Computed values

InCuO in C2/c / DFT-PBEsol / atomic volume: 17.8 A^3/atom